Calculated properties

CsNaF2 in #166 by vdW-DF-cx (remark: doubtful) => harmonic mean of the directional hole effective masses 2.338 mₑ
PtCuGaAs in #156 by MACE-MPA-0 (machine-learned potential) => minimum optical phonon frequency ω_min at the Γ point (imaginary modes negative) 67.45 cm⁻¹
Mn2IrPd in #12 by PBEsol => cell length a 8.588 angstrom, lattice parameter b 2.761 angstrom, c lattice constant 4.613 angstrom
TaNbAsP in #44, Ge-for-As substitution (GeAs), substituted fraction x = 1/9 by PET-OMAD-S (machine-learned potential) => substitution energy E_sub 0.70 eV
rock-salt SrTe in Fm-3m, (110) surface, 7.0 Å film by PW91 => ionisation energy 3.80 eV
InS (indium(II) sulfide) in #194 by PBE+D3 => computed bandgap 0.73 eV [observed: InS (orthorhombic, Pnnm): band gap 1.9 eV]
MnP-type nickel monogermanide by PBEsol => E_form -0.37 eV atom⁻¹
GeO2 (germanium oxide), film with its surfaces parallel to the (101) planes, roughly 7 angstroms thick by HSE06 => computed direct band gap 4.109 eV
RbO (100) surface in #71, 10.4 Å thick film by WC => E_vac − E_CBM 1.02 eV
PbSnSSe in R3m by BLYP => computed E_LUMO − E_HOMO 0.067 eV
Sb2Se3, Sn substituting for Sb in a sheet, 1 in 14 by PBEsol (remark: doubtful: the moment doesn't fit the electron count, so bands are partly filled on this k-mesh) => total magnetization of the cell 0.566 μ_B, highest spin moment of any atom 0.088 μ_B
vacancy-ordered double perovskite Rb2SnBr6 in Fm-3m by LDA => computed bandgap 1.09 eV
W2Re (001) surface in #69, 19.8 Å thick film by PET-OMat-S (machine-learned potential) => surface energy σ 3.15 J/m2
GeSi2O6 in #5, neutral Ge vacancy (VGe), 36-site supercell by HSE06@PBE => computed largest gap near EF 3.087 eV, computed E_LUMO − E_HOMO 2.417 eV, total magnetization of the cell 4 μ_B, highest spin moment of any atom 0.513 μ_B
SrPtIn2 (001) surface in #63, 16.0 Å thick film by PBE => mean nearest-neighbor separation 2.887 angstrom, distance between the top and bottom atomic planes of the slab 15.12 angstrom, minimum distance between any two atoms 2.792 angstrom
Hf2CN in #164, Zr-for-Hf substitution (ZrHf), substituted fraction x = 1/18 by r2SCAN => substitution energy E_sub 0.03 eV
CoMnP2, (010) film, about 10 Å thick (on the ordered crystal's own axes) by PBE (remark: doubtful: a missing or small moment may come from starting with too little spin, or none) => density of states within about 0.2 eV of the Fermi energy 0.821 states/eV per atom
Ba4Ti2PtO10 in #64, vanadium-for-Ti substitution, substituted fraction x = 1/4 by r2SCAN => total magnetization of the cell 1 μ_B, highest spin moment of any atom 0.688 μ_B
SnHf2O6 in #21 by RPBE => E_form -2.51 eV atom⁻¹
Pb2ZrTiO6 (lead zirconate titanate 50/50) in #107, Bi-for-Pb substitution (BiPb), 25% Bi doping by PBE0 (remark: doubtful: the moment doesn't fit the electron count, so bands are partly filled on this k-mesh) => computed largest gap near EF 2.631 eV, computed E_LUMO − E_HOMO 0.000 eV, total magnetization of the cell 0.750 μ_B, highest spin moment of any atom 0.416 μ_B
CSi3 in #156 by LDA => density of states within about 0.4 eV of the Fermi energy 0.199 states/eV per atom
Ga3P2As (110) surface in #36, 7.6 Å thick film by PET-MAD-S 1.6 (machine-learned potential) => surface energy σ 0.72 J/m2
TiW2SnS8 in #12 by PET-MAD-S 1.6 (machine-learned potential) => Hill shear modulus 30.17 GPa, modulus of elasticity (Hill average) 74.08 GPa, ω_max(Γ) of the simulation cell 392.5 cm⁻¹, ν_VRH 0.228, longitudinal sound velocity vl (polycrystalline) 4.008 km s⁻¹, shear sound speed (polycrystalline) 2.380 km s⁻¹
GaAlN2 in #31 by HSE06@PBE => computed bandgap 4.03 eV
RhIrO4 in #65, neutral O vacancy (VO) (next to 1 Ir and 2 Rh), pure-element reservoirs, 24-atom supercell by revPBE (remark: doubtful: it includes the strain energy of another functional's geometry) => defect formation enthalpy ΔHf 2.88 eV
Li3Al2GaO6 in #12 by PET-OMat-S (machine-learned potential) => volume per atom 8.6 Å³/atom
HfZrW4 in #216, neutral Zr antisite on the Hf site (ZrHf), pure-element reservoirs, 24-atom supercell by optB88-vdW (remark: doubtful: it includes the strain energy of another functional's geometry) => defect formation enthalpy ΔHf 0.04 eV
GaAlAs2 in #8 by PBE => cell length a 7.021 angstrom, lattice parameter b 4.059 angstrom, c lattice constant 7.019 angstrom, D_calc 4.338 g/cm3, mean nearest-neighbor separation 2.481 angstrom, As–neighbour distance averaged over the 4 closest atoms 2.484 angstrom
Ni3Ag3Sn2 in #115 by PBE => E_form 0.00 eV atom⁻¹
In2S2Se (100) surface in #5, 4.9 Å thick film by r2SCAN+D3(BJ) => E_vac − E_CBM 5.19 eV
chalcopyrite AISe, neutral In self-interstitial (In_i), 32-site supercell by r2SCAN+rVV10 => computed largest gap near EF 0.501 eV, computed E_LUMO − E_HOMO 0.000 eV [observed: undoped AgInSe2 (chalcopyrite, I-42d): band gap 1.24 eV]
YScGaN3 in P3m1, Cd substituting for Sc, 1 in 4 by LDA (remark: doubtful: it includes the strain energy of another functional's geometry) => substitution energy E_sub 6.27 eV